We ran r2SCAN on a Ge dangling bond (backed by three O) with added OH near the interface of GeO2 on Ge(001) (3.6 Å into the amorphous GeO2 from interface 2) (remark: one site in one model; a nearby site is lower; a lower state of another sort isn't counted; the site was built around H, so may be tight; a lower structure may be missing; not checked against measurements) and found that its energy of the passivation reaction with O2 and H2 molecules as atom reservoirs, Fermi level at the mid-gap of Ge, exothermic < 0 is -3.88 eV and its reaction energy ΔE of defect + H2O → passivated defect + 1/2 H2 (Fermi level at Ge midgap, negative when exothermic) is -1.39 eV.

We ran HISS on OH-decorated Si dangling bond with three Si back-bonds near the Al2O3/Si(001) interface (0.6 Å into the Si from interface 2, the lower (001) face of Si against Al2O3) (remark: one site in one model; the site was built around H, so may be tight; a lower structure may be missing; its depth differs with its charge; not checked against measurements) and found that its energy of the passivation reaction with O2 and H2 molecules as atom reservoirs, Fermi level at the mid-gap of Si, exothermic < 0 is -4.66 eV and its reaction energy ΔE of defect + H2O → passivated defect + 1/2 H2 (Fermi level at Si midgap, negative when exothermic) is -1.90 eV.

When a Si dangling bond (backed by three C) with added OH near the interface of SiO2 on the polar faces of 4H-SiC (model 2) (0.8 Å into the 4H-SiC from interface 1, the Si face, (0001), of 4H-SiC against SiO2) is calculated with r2SCAN (remark: one site in one model; the site was built around H, so may be tight; a lower structure may be missing; its depth differs with its charge; not checked against measurements), the passivation reaction energy (negative if exothermic) exchanging atoms with O2 molecules and H2 molecules (Fermi level at mid-gap of 4H-SiC) is -4.43 eV and the defect passivation reaction energy from H2O evolving 1/2 H2, exothermic negative, E_F at midgap of 4H-SiC is -1.94 eV.